{"compound": "iridium monosilicide", "space_group": "No. 62", "system": "W-for-Ir substitution (W_Ir)", "method": "r2SCAN", "net Bader charge of tungsten [e]": 0.71, "atomic magnetic moment of tungsten [μB]": 0.29, "V_rel [Å3]": 2.6, "minimum W-Si distance [Å]": 2.52, "minimum W-Ir distance [Å]": 2.71}
{"compound": "pristine W(110)", "system": "surface W atom (bonded to 10 W, and to Cl of the adsorbate; level with the adsorbate-free surface's top heavy atom; one of 2 alike) beside the adsorbed product of the step TiCl4 → TiCl3* + Cl*, adsorbed at an areal density of 0.88/nm²", "method": "r2SCAN on r2SCAN+rVV10 geometries", "remark": "the product may have lower forms", "Bader effective charge of tungsten in the ground state [e]": 0.10, "Bader charge of W with the core hole (hole charge included) [e]": -0.46}
{"compound": "RuSi", "space_group": "Pm-3m", "system": "W migration by the vacancy mechanism, on Ru's site, paired with a vacancy of Ru", "method": "r2SCAN", "Q_Bader(W), lowest-energy state [e]": -0.01, "local magnetic moment on W in the most stable configuration [μB]": 0, "relaxation volume in the lowest-energy state [Å3]": -3.0, "nearest tungsten-silicon separation in the lowest-energy state [Å]": 2.52, "nearest tungsten-ruthenium separation in the lowest-energy state [Å]": 2.97}
{"compound": "orthorhombic Hf₀.₅Zr₀.₅O₂ MIM structure (W(001) electrodes, O excess of 6.0 atoms/nm²)", "system": "W atom (bonded to 12 W at 2.61 to 3.30 Å; 3.4 Å from the defect's centre; 1.5 Å into the electrode from the electrode's outer plane that the polarization points towards) at Al on W's site (0.6 Å outside the electrode's outer plane that the polarization points towards) in a stack", "method": "r2SCAN", "remark": "one small model of the interface; the stack has a lower, rebuilt form", "Bader atomic charge Q_B(W) in the electronic ground state [e]": -0.01}